## CoNiSi2 (P2_1)
GGA-PBE results
minimum nearest-neighbour distance: 2.319 Å

## MgY2C2 (P-6m2), Au substituting for Mg, 1 in 7
GGA-PBEsol results
a: 3.710 Å
length of lattice vector c: 7.467 Å
average nearest-neighbor distance at the 3-coordinate dopant site: 2.103 Å
relative change in volume per atom: -0.485 %

## IrNiSi2(010) surface (Pmc2_1), 12.0-Å-thick slab
SevenNet-0 (machine-learned potential) results
specific surface energy: 2.4 J/m^2

## ZrNbB4 (Pmmm)
GGA-PBEsol results
DOS within ~0.4 eV of E_F: 0.251 states/eV per atom
mixing enthalpy with respect to P6/mmm ZrB2 and P6/mmm NbB2: 2.925 meV/atom

## Ti4Pt4Sn3Pb (P-43m)
GGA-PBEsol results
V/N: 20 A^3/atom

## In3N2As (P63mc), neutral As-on-In antisite (next to 4 N), 36-atom cell, from the pure elements
GGA-PBE results
defect formation energy: 2.1 eV

## ordered Ga0.8Al0.2Sb(11-20) surface (R3m), 8.8-Å-thick slab
GGA-PBE results
electron affinity χ: 4.0 eV

## Mg3Au (P6_3/mmc), at a (0001) biaxial strain of -0.8%
r²SCAN results
DOS within ~0.4 eV of E_F: 0.284 states/eV per atom

## rubidium chloride (Cmmm), at a (110) biaxial strain of -1.2%
GGA-PBEsol results
a: 5.432 Å
lattice parameter b: 5.525 Å
length of lattice vector c: 3.841 Å

## ZrWC2(11-20) surface (P-6m2), 7.7-Å-thick slab
r²SCAN results
specific surface energy: 3.4 J/m^2

## L1₀-ordered AuAg(101) surface, 14.4-Å-thick slab
GGA-PBE results
DOS within ~0.2 eV of E_F: 0.300 states/eV per atom

## ZrPtS2Se2 (P-3m1)
PBE+D3(BJ) results
DOS within ~0.4 eV of E_F: 0.150 states/eV per atom